gaseous WCl5(NEtMe) by PBE0-D3(BJ) -> shortest W-Cl bond length (center to ligand) 2.300 angstrom, r_max(W–Cl), central atom to ligand 2.323 angstrom, W-N bond length (central atom to ligand) 1.932 angstrom, central W atomic charge from intrinsic atomic orbitals 1.40 e, Bader partial charge on the W centre 2.61 e
fourth transition state in the aqueous cleavage of the Si-N bond of Si(NH2)2F-NH2 (a cluster model of silicon nitride) by H3PO4, 3 further explicit waters, etchant at 1 mol/L, associative path; at this point: H transfer by B3LYP-D4/C-PCM -> Si-N bond distance (bond to the leaving group) 1.911 angstrom, magnitude of the imaginary vibrational frequency 510 cm^-1
m-ZrO2, Cr_i center by hybrid DFT (HSE06) (remark: a lower state may be missing; this method missed its lab check on levels) -> full width at half maximum of the emission band at 300 K for electron capture at charge +3 0.78 eV
Ti6O (P-31c), r2SCAN structure by PBEsol + Boltzmann transport with a constant mean free path (remark: the same calculation in r2SCAN missed its lab check) -> Hall carrier density at 295 K from the absolute value of the average Hall coefficient 2.04 ×10²² cm⁻³, Hall mobility per nm of mean free path at 295 K 1.21 cm²/Vs
gas-phase EI fragmentation pathway CF3CH2OH + e⁻ → [CF3]⁺ + CH2OH + 2e⁻, parent molecule: 2,2,2-trifluoroethanol by PBE0-D3(BJ)//ωB97X-D3(BJ) -> thermochemical reaction threshold ΔE(0 K) 12.97 eV
slab model of the orthorhombic Pbcn HfO2 (111) surface (free-standing, 5 cation layers), 4.9 × 5.7 × 5.2 Å cell setting, -1.5% equibiaxial strain, adsorbate-free by r²SCAN+rVV10 (remark: not checked against measurements) -> σxx of the identically strained bulk (x ∥ 7.04 Å in-plane lattice vector, tensile > 0) -5.59 GPa, σyy of the identically strained bulk (in-plane y ⊥ 7.04 Å lattice vector, tensile > 0) -4.25 GPa, magnitude of the in-plane shear stress along the 7.04 Å cell edge in the bulk crystal at the same strain 1.02 GPa
Cp adsorbed on Si-terminated NbSi2(10-12) by RPBE//rev-vdW-DF2 (remark: the same calculation in rev-vdW-DF2 missed its lab check) -> E_form using CH4 gas and H2 gas as references 6.54 eV
the gas-phase dissociation IrCp(CO)(CNMe)⁻ → IrCp(CO) + CNMe⁻ (as loosely held pieces), CNMe: methyl isocyanide by ωB97M-V//ωB97X-D3(BJ) (remark: not checked against measurements; a ground state's spin is unsure; the ion is at best metastable; a dipole-bound anion wouldn't show in this basis) -> dissociation energy D_0 2.92 eV
WS2-MoS2-WS2 sandwich structure with AbA-BaB-AbA stacking order, anion positions in capital letters, lowest plane first, strained to remove the lattice mismatch by rev-vdW-DF2 with spin-orbit coupling (remark: not checked against measurements) -> valence band maximum at the Γ point with respect to the top-surface vacuum level -5.520 eV, wavefunction weight on layer 1 from the bottom at the valence band edge Ev 24 %, wavefunction weight on layer 2 from the bottom at the valence band edge Ev 52 %, wavefunction weight on layer 3 from the bottom at the valence band edge Ev 24 %, CB edge position (0.53 of the way from the zone centre to K) vs. top vacuum level -4.435 eV, proportion of the conduction-band-edge state localised in layer 1 from the bottom 22 %
solid Al2(C7H16NO2)2(Me)4 (C7H16NO2 has SMILES COCCNCC(C)(C)[O-]), molecular solid crystallizing in P-1, primitive cell containing 2 formula units by rev-vdW-DF2 -> average Al–O bond length 1.918 angstrom, average Al–C bond length 2.002 angstrom, average Al–N bond length 2.211 angstrom, shortest H···H contact between neighboring molecules 2.18 angstrom, closest intermolecular C···H contact 2.85 angstrom, closest intermolecular O···H contact 2.66 angstrom
amorphous SiO2 with 4.1 OH per nm², reaction O-H* + Ru(chd)(CO)3 → O-Ru(CO)3(chd·H)* (Ru(chd)(CO)3 = tricarbonyl(1,3-cyclohexadiene)ruthenium) at a full inhibitor layer of bis(dimethylamino)dimethylsilane (bound by SiMe2(NMe2)2 + H* → SiC4H12N* + C2H7N; 2.1 per nm²), less one molecule per cell,, 1.45 nm² cell, gas at 10 Pa by transition-state theory on HSE06-D3(BJ)//r²SCAN+rVV10 (remark: not checked against measurements; an unconfirmed saddle; one patch of a glass that a learned potential made; the product can fall back, so it assumes a further step that takes 1 s; the reference layer relaxed to a lower form; the slab has a lower form; with estimated vibrations) -> common logarithm of the net per-site reaction rate in s⁻¹ at 150 °C, competition from other reactions ignored -15.7, common logarithm of the net per-site reaction rate in s⁻¹ at 250 °C, competition from other reactions ignored -15.6, common logarithm of the net per-site reaction rate in s⁻¹ at 350 °C, competition from other reactions ignored -15.6
gaseous TeMe(SiH3) by PBE0-D3(BJ) -> Te-C bond length (central atom to ligand) 2.150 angstrom, Te-Si bond length (central atom to ligand) 2.484 angstrom, central Te atomic charge from intrinsic atomic orbitals 0.06 e, Bader partial charge on the Te centre -0.24 e
gas-phase reaction YCp3(CO) → YCp3 + CO by ωB97M-V//PBE0-D3(BJ) (remark: not checked against measurements) -> BDE_298 38.8 kJ mol⁻¹, ΔG (298 K, 1 bar) -3 kJ mol⁻¹, ΔG (500 K, 1 bar) -33 kJ mol⁻¹, ΔG (700 K, 1 bar) -62 kJ mol⁻¹
AlN(0001), with NH2 on three in four of the top Al atoms and NH3 on the rest, reaction NH2* + EtOH → OEt* + NH3 (EtOH = ethanol), 1.00 nm² cell, gas at 10 Pa by transition-state theory on ωB97M-V//r²SCAN+rVV10 (remark: r2SCAN+rVV10 missed its lab check on sticking probabilities; an unconfirmed saddle; the polar slab has an unscreened field; with estimated vibrations) -> Arrhenius activation energy for reaction from the adsorbed state (250 °C) 2.87 eV, log10 of the surface reaction rate constant relative to the adsorbed state, k in s⁻¹, T = 250 °C -14.8, log10 γ (γ = reaction probability per collision) at 250 °C -30.1
beta-Ga2O3, Sn_Ga center, most favourable atomic arrangement for each defect charge by hybrid DFT (HSE06) (remark: not checked against measurements) -> formation enthalpy change ΔHf of the defect (q = +1, EF = E_VBM) at -1.5% hydrostatic volumetric strain 107 meV, formation enthalpy change ΔHf of the defect (q = +1, EF = E_VBM) at +1.5% hydrostatic volumetric strain -104 meV, ΔE_form (-2% biaxial strain, (001) plane, q = +1, EF at VBM) 198 meV, ΔE_form (+2% biaxial strain, (001) plane, q = +1, EF at VBM) -98 meV, ΔE^f (q = +1, EF = Ev, σ ∥ [100], ε = -1%) 14 meV, ΔE^f (q = +1, EF = Ev, σ ∥ [100], ε = +1%) -13 meV
amorphous In-Ga-Zn oxide (In:Ga:Zn = 5:1:3), O atom (bonded to 2 In, 1 Ga and 1 Zn; 3.04 Å from the defect) at an O vacancy holding one H (charge +1; as H on metal; the missing O was bonded to 2 In and 2 Zn; nearest metals Zn at 1.7 Å, In at 2.5 Å, In at 2.7 Å, Zn at 2.8 Å and Ga at 3.1 Å) by DFT (r2SCAN) (remark: such values missed their lab check; a learned potential made the glass; includes a lasting rearrangement of the glass) -> ¹⁷O C_Q -3.38 MHz, quadrupolar asymmetry 0.61